Computed values

Calculations on Mg$_{4}$RhCu (I422) with MACE-MPA-0 (machine-learned potential) yield a formation energy from the elements of -0.28 eV/atom.
With r2SCAN, we obtain for SnSi3 (P3m1) (+0.75% biaxial strain in the (0001) plane) a volume of 23.8 Å^3/atom.
Calculations on KAgSnF6 (P312) with PBEsol yield a formation energy from the elements of -2.28 eV/atom.
With MACE-MPA-0 (machine-learned potential), we obtain for Ir2CuZn5 (I4/mmm) a c$_{44}$ of 82.84 GPa, a ν$_{VRH}$ of 0.338, a polycrystalline longitudinal sound velocity of 4.494 km s⁻¹, an isotropic aggregate V$_{S}$ of 2.225 km s⁻¹ and a θ$_{D}$ from elastic constants of 310.3 K.